DFT results

Crystal & Symmetry & Theory & Refractive index at long wavelengths & Electronic permittivity & Refractive index at 589 nm & Birefringence at long wavelengths & Birefringence at 589 nm & Onset of direct absorption at 1 per μm [eV] \\
\hline
Mn3Sn3Te2O16 & Cm & r²SCAN+U shifted to the HSE06 gap & 2.02 & 4.07 & 2.14 & 0.143 & 0.208 & 1.49 \\